Calculated properties

SO$_3$ (P2$_1$/c), Cu$_{\mathrm{S}}$, Cu doping level: 12.5% by r2SCAN+rVV10 -> a 5.854 Å, b lattice parameter 4.153 Å, c lattice constant 8.985 Å, ⟨d$_{NN}$⟩ (dopant site, 2-fold coordination) 1.707 Å, relative change in mean atomic volume 0.423 %
Zn$_3$Ga$_5$ intermetallic (R$\bar{3}$m) by DFT-HSE06 -> E$_f$ 0.05 eV atom⁻¹
Ba$_2$CaMg$_3$ intermetallic (P4/mmm), Sr$_{\mathrm{Ca}}$, on 1 of 4 sublattice sites by DFT-PBEsol -> N(E) within ~0.4 eV of E$_F$ 0.932 states/eV per atom
lanthanum ruthenium iron phosphide LaRuFeP$_2$ (I$\bar{4}$m2), (1 0 0) facet, t$_{film}$ = 9.8 Å by DFT-PBEsol -> electron work function 4.27 eV
Ge3Sb2Se2Te4 (Cm), neutral Te-on-Ge antisite (site 2 of 3), 33-atom cell by r2SCAN+rVV10 -> average outward relaxation of the first-neighbor shell around the defect 0.375 Å, max. displacement of host atoms 0.409 Å
Ta2Si (I4/mcm), Ge substituting for Ta, 1 in 16 by DFT-r2SCAN -> N(E) within ~0.4 eV of E$_F$ 0.527 states/eV per atom
Y2Cd2AlGa (Amm2) by DFT-PBEsol -> average volume per atom 21.9 Å3/atom
NbReS2Te2 (Imm2) by DFT-HSE06 -> N(E) within ~0.4 eV of E$_F$ 0.388 states/eV per atom
Ti4Ru5Ge (P4/mmm), (110) surface, 8.6 Å film by HISS (remark: doubtful) -> N(E) within ~0.2 eV of E$_F$ 0.351 states/eV per atom
lanthanum zirconium tantalum nitride LaZrTaN$_3$ (P2$_1$/m), P$_{\mathrm{N}}$ (4-fold site), on 1 of 12 sublattice sites by DFT-HSE06 -> substitution energy E$_{sub}$ 2.26 eV
vanadium zinc aluminum carbide V$_4$ZnAlC$_2$ (Amm2) by DFT (LDA) -> N(E) within ~0.4 eV of E$_F$ 0.586 states/eV per atom
Li$_3$MgRh$_4$Zn$_4$ intermetallic (Cm) by DFT-HSE06 -> computed band-gap energy 0.00 eV
Co$_2$FeAl intermetallic (Fm$\bar{3}$m), substitutional vanadium on the Al site, V doping level: 12.5% by DFT (LDA) -> N(E) within ~0.4 eV of E$_F$ 0.849 states/eV per atom, near-E$_F$ spin polarization -41.46 %, net magnetic moment of the simulation cell (spin only) 39.75 μB, highest spin moment of any atom 2.664 μB
indium gallium nitride In$_6$GaN$_7$ (R$\bar{3}$), Y$_{\mathrm{In}}$, on 1 of 12 sublattice sites by WC (remark: doubtful: it includes the strain energy of another functional's geometry) -> substitution energy E$_{sub}$ -4.45 eV
pyrite-type GeN$_2$ by r2SCANh -> computed largest E$_g$ near the Fermi energy 3.712 eV, computed energy gap between occupied and unoccupied states 3.712 eV
WRh$_3$ intermetallic (P6$_3$/mmc), Ga$_{\mathrm{W}}$, Ga doping level: 25% by DFT-HSE06 -> N(E) within ~0.4 eV of E$_F$ 0.549 states/eV per atom
Fe$_{12}$GaSn intermetallic (P2/m) by DFT-r2SCAN -> mean interatomic distance between gallium and its 14 nearest neighbouring atoms 2.693 Å, mean interatomic distance between tin and its 14 nearest neighbouring atoms 2.740 Å
IrCoF₆ (No. 148) by DFT-PBEsol -> N(E) within ~0.4 eV of E$_F$ 0.776 states/eV per atom, near-E$_F$ spin polarization -55.88 %, highest spin moment of any atom 2.743 μB
Ag$_6$P$_2$Te$_7$S (Pm) by SCAN+rVV10 (remark: doubtful: it includes the strain energy of another functional's geometry) -> E$_f$ 0.02 eV atom⁻¹
lead tin sulfide Pb$_2$SnS$_3$ (Imm2) by DFT-HSE06 -> computed minimum direct energy gap 0.520 eV
SrAuAs (I41md), (110) surface, 6.2 Å film by DFT-r2SCAN -> ionization potential (IP) 3.73 eV
Cu$_2$HgSiSeTe$_3$ (Cm) by DFT-r2SCAN -> minimum interatomic distance 2.322 Å
Al$_5$GaSi$_6$P$_6$ (Cm) by DFT-PBEsol -> average volume per atom 20.3 Å3/atom
Cd3SSeTe (Imm2), (100) surface, 8.7 Å film by DFT-r2SCAN -> average distance from each atom to its closest neighbor 2.593 Å, film thickness measured between the outermost atomic centers 7.122 Å, minimum interatomic distance 2.503 Å